crystal & symmetry & theory & V/N [A^3/atom] \\
\hline
Bi₄Sr₄Rb₃K & I4mm & hybrid DFT (HSE06) & 47.8 \\